Task: estimate the GGA-PBEsol result for tetragonal yttrium disilicide (space group I4/mmm, No. 139).
Answer: lowest zone-center optical phonon frequency (negative if imaginary) 178.7 1/cm

Q: What does r²SCAN give for tetragonal Nb$_{4}$Ru (space group I4/m, No. 87) (remark: without LO-TO splitting)?
A: The highest Γ-point phonon frequency is 254 1/cm.